First-principles data

According to r2SCAN+rVV10+SOC, a Ga substitutional on Cd in Cs2Cd2AsBi (space group P4mm) (1 in every 8 substituted) has an electronic DOS in a window of about ±0.4 eV centered on the Fermi energy of 0.102 states/eV per atom.
According to PBEsol, a (111)-oriented Co6BSn2 surface (space group Fm-3m) (t_film = 8.6 Å) has a work function of 4.86 eV.
According to AM05, TiVIn (space group I4mm) has a net spin moment of 0.32 Bohr magnetons per atom.
At the r2SCAN+SOC level, Zr4C3P (space group P63/mmc) shows an electronic DOS in a window of about ±0.4 eV centered on the Fermi energy of 0.193 states/eV per atom.
At the PBEsol level, a (0001)-oriented Ti8Ta6Al surface (space group R-3) (t_film = 11.2 Å) shows a specific surface energy of 2.15 J m⁻².
At the PBEsol level, the (10-10) surface of Mg3Y3Pt2Al (space group P-62m) (6.4 Å film) shows a work function of 3.14 eV.
At the r2SCAN level, a (11-20)-oriented lanthanum lutetium oxide surface (space group P3m1) (t_film = 3.7 Å) shows an ionisation energy of 4.67 eV.
According to HSE06, Br substituting for I in a sheet of ZrS2I2 (1 in 12) has a calculated largest gap near EF of 2.401 eV and a calculated HOMO-LUMO gap of 2.401 eV.